- Cu₂PS₄ [I4̄2m], (101) slab, 13.8 Å thick layer: DFT-LDA (remark: doubtful: it includes the strain energy of another functional's geometry) surface energy 0.4 J/m²